The point defect Re_{Mo} in hexagonal ZrWMo2S8 (P-6m2, hexagonal) (1 out of 6) was studied in vdW-DF-cx (remark: doubtful: it includes the strain energy of another functional's geometry), where its energy of substitution equals 1.66 eV. Within DFT-LDA, the (010) surface plane of monoclinic RbAgHgSe2 (C2/m, monoclinic) (d_slab = 6.6 Å) is found to have an ionization potential of 4.22 eV. Within rev-vdW-DF2, trigonal Ga3Bi2SbSe6Te3 (P31m, trigonal) (remark: doubtful: the cell and its end members may not have kept one structure) is found to have an excess enthalpy over a mechanical mixture of P3m1 GaSbSe2Te and P3m1 GaBiSe2Te of -0.416 meV per atom. Within r2SCAN meta-GGA, orthorhombic Hf2Cu3Ga (Fmmm, orthorhombic) is found to have a DOS within ~0.4 eV of EF of 0.643 states/eV per atom. The (101) surface plane of tetragonal Ta4Ir5Zn (P4/mmm, tetragonal) (d_slab = 11.4 Å) was studied in vdW-DF, where its WF equals 3.96 eV. Within SCAN+rVV10, Mo substituting for P in PH4I (P4/nmm) (1 in 8) is found to have a net spin magnetisation per cell of 0.996 Bohr magnetons and a maximum local spin moment of 0.938 Bohr magnetons. Within r2SCAN meta-GGA, the (110) surface plane of chalcopyrite In0.5Ga0.5Sb (d_slab = 13.4 Å) is found to have an electron affinity χ of 3.94 eV. The point defect N_{S} (site 2 of 4) in triclinic ordered HfSSe0.5Te0.5 (P1, triclinic) (1 out of 8) was studied in r²SCAN+D3(BJ) (remark: doubtful), where its energy of substitution equals 1.42 eV. tetragonal In3Ga2AlSb6 (P-4m2, tetragonal) was studied in DFT (PBEsol), where its computed energy gap between occupied and unoccupied states equals 0.000 eV. Within r2SCAN meta-GGA, the point defect Sc_{Ti} in tetragonal dizinc titanate (P4_322, tetragonal) (1 out of 4) is found to have a net spin magnetisation per cell of 1 Bohr magnetons and a maximum local spin moment of 0.123 Bohr magnetons. When bulk GaN (wurtzite, P63mc) is measured, the band gap is 3.4 eV (at Γ). Within r2SCAN meta-GGA, the (110) surface of rock-salt GaN (Fm-3m) (13.4 Å film) is found to have a computed bandgap energy of 0.30 eV. The point defect Fe_{Co} in rhombohedral CoIrF6 (R-3, rhombohedral) (1 out of 4) was studied in r2SCAN meta-GGA, where its lattice parameter a equals 4.992 Å, its lattice constant c equals 13.65 Å, its average of the 6 shortest interatomic distances from the doping site equals 1.947 Å and its relative change in volume per atom equals 0.273 %.